[PET-OMAD-S (machine-learned potential)] AuZr8 (#139) (remark: doubtful: it relaxed to a cell whose proportions differ from the given one's by over 8%): incompressibility = 94 GPa
[DFT (PBEsol)] SnNa2BeSe4 (#121): incompressibility = 37 GPa
[DFT (PBEsol)] ZnCuPt2 (#139): incompressibility = 214 GPa
[PET-OMat-S (machine-learned potential)] Sn2SrTe3 (#164): incompressibility = 36 GPa
[SevenNet-0 (machine-learned potential)] ordered Ag2HgSnSe1.5S2.5 (#1): incompressibility = 44 GPa
[MACE-MPA-0 (machine-learned potential)] Cu2NiCo (#10): incompressibility = 170 GPa
[DFT (PBEsol)] InBNP (#8): incompressibility = 82 GPa
[DFT (PBEsol)] Mo8W (#139): incompressibility = 285 GPa
[PET-OMat-S (machine-learned potential)] Ga2V3TaC2 (#156): incompressibility = 169 GPa
[DFT (PBEsol)] Ti2PbO5 (#59): incompressibility = 54 GPa
[DFT (r2SCAN)] ordered Cs0.5Rb0.5Ag3Te1.5S0.5 (#8): incompressibility = 13 GPa
[PET-MAD-S 1.6 (machine-learned potential)] PdCaGe (#14): incompressibility = 64 GPa
[DFT (PBEsol)] Sb3AsN4O4 (#1): incompressibility = 23 GPa
[PET-MAD-S 1.6+D3(BJ) (machine-learned potential)] In2CaS4 (#97): incompressibility = 39 GPa
[MACE-MPA-0 (machine-learned potential)] ZnAl3Mn4 (#139): incompressibility = 136 GPa
[hybrid DFT (HSE06)] Ni2Y2O5 (#84): incompressibility = 171 GPa